Computed values

tetragonal Li<sub>2</sub>PtH<sub>4</sub> (lithium platinum hydride) (space group I4/mmm), neutral Li vacancy defect, 28-atom cell | DFT-PBEsol (remark: doubtful) | net magnetic moment of the simulation cell (spin only): 0.000 Bohr magnetons | highest spin moment of any atom: 0.000 Bohr magnetons
rhombohedral BaSrTi<sub>2</sub>O<sub>6</sub> (BST 50/50) (space group R3m), neutral Ti vacancy defect (site 2 of 2), 30-atom cell | DFT-PBEsol (remark: doubtful) | net magnetic moment of the simulation cell (spin only): 4 Bohr magnetons | highest spin moment of any atom: 0.723 Bohr magnetons
monoclinic ordered InAs<sub>0.4</sub>Sb<sub>0.6</sub> (space group Cm), neutral Sb vacancy defect (site 1 of 3), 30-atom cell | PBE+D3 (remark: doubtful) | net magnetic moment of the simulation cell (spin only): 0.010 Bohr magnetons | highest spin moment of any atom: 0.001 Bohr magnetons
trigonal Sc<sub>2</sub>InN<sub>3</sub> (scandium indium nitride) (space group P-3m1), In-site Hg, under +3% of biaxial strain in the (0001) plane ({111} on the underlying cubic axes), 1 in 4 | DFT (r2SCAN) (remark: doubtful: the moment doesn't fit the electron count, so bands are partly filled on this k-mesh) | net magnetic moment of the simulation cell (spin only): 0.619 Bohr magnetons | highest spin moment of any atom: 0.070 Bohr magnetons
triclinic Cd<sub>2</sub>GeO<sub>8</sub>Sn<sub>2</sub> (space group P-1), Sn-site vanadium, 1 in 4 | SCAN | net magnetic moment of the simulation cell (spin only): 1 Bohr magnetons | highest spin moment of any atom: 1.008 Bohr magnetons
Cs2PdI6 (space group Fm-3m), Ir substituting for Pd, 1 in 4 | DFT-PBEsol | net magnetic moment of the simulation cell (spin only): 0.996 Bohr magnetons | highest spin moment of any atom: 0.186 Bohr magnetons
tetragonal ZnTe (zinc telluride) (space group I-4m2), neutral Zn vacancy defect, under -1% of biaxial strain in the (001) plane, 32-atom cell | DFT-PBE | net magnetic moment of the simulation cell (spin only): 0.011 Bohr magnetons | highest spin moment of any atom: 0.001 Bohr magnetons
cubic ordered AlAs<sub>0.25</sub>P<sub>0.75</sub> (space group P-43m), neutral Al antisite on the P site, 32-atom cell | DFT-PBEsol (remark: doubtful: the moment doesn't fit the electron count, so bands are partly filled on this k-mesh) | net magnetic moment of the simulation cell (spin only): 1.702 Bohr magnetons | highest spin moment of any atom: 0.172 Bohr magnetons
BeBr2 (space group P3121), Au substituting for Be, 1 in 9 | r²SCAN+D3(BJ) | net magnetic moment of the simulation cell (spin only): 1 Bohr magnetons | highest spin moment of any atom: 0.349 Bohr magnetons
BN (space group I-4m2), C substituting for N, under -2% of biaxial strain in the (001) plane, 1 in 16 | DFT (LDA) (remark: doubtful) | net magnetic moment of the simulation cell (spin only): 0.002 Bohr magnetons | highest spin moment of any atom: 0.000 Bohr magnetons
monoclinic Al<sub>4</sub>SnO<sub>8</sub> (aluminum tin oxide) (space group C2/m), neutral Al vacancy defect (4-fold site), 39-atom cell | DFT-PBEsol | net magnetic moment of the simulation cell (spin only): 3 Bohr magnetons | highest spin moment of any atom: 0.446 Bohr magnetons
trigonal Ge<sub>2</sub>SeSnTe<sub>2</sub> (space group P3m1), neutral Te antisite on the Ge site (next to 6 Te), 24-atom cell | HSEsol (remark: doubtful) | net magnetic moment of the simulation cell (spin only): 2 Bohr magnetons | highest spin moment of any atom: 0.553 Bohr magnetons
rhombohedral ordered Sn<sub>0.1</sub>Ge<sub>0.1</sub>Si<sub>0.8</sub> (space group R3m), Sn-site Ga, 1 in 4 | DFT-PBE (remark: doubtful: the moment doesn't fit the electron count, so bands are partly filled on this k-mesh) | net magnetic moment of the simulation cell (spin only): 0.555 Bohr magnetons | highest spin moment of any atom: 0.037 Bohr magnetons
half-Heusler TiCoSb (space group F-43m), neutral F interstitial, 24-atom cell | DFT (r2SCAN) | net magnetic moment of the simulation cell (spin only): 1 Bohr magnetons | highest spin moment of any atom: 0.861 Bohr magnetons
hausmannite (trimanganese tetroxide), O-site B, 1 in 16 | DFT-PBE (remark: not the ground state; doubtful: the moment doesn't fit the electron count, so bands are partly filled on this k-mesh) | net magnetic moment of the simulation cell (spin only): 47.56 Bohr magnetons | highest spin moment of any atom: 3.867 Bohr magnetons
tetragonal As<sub>2</sub>In<sub>3</sub>Sb (space group I-4m2), Sb-site Si, 1 in 5 | hybrid DFT (HSE06) | net magnetic moment of the simulation cell (spin only): 1 Bohr magnetons | highest spin moment of any atom: 0.058 Bohr magnetons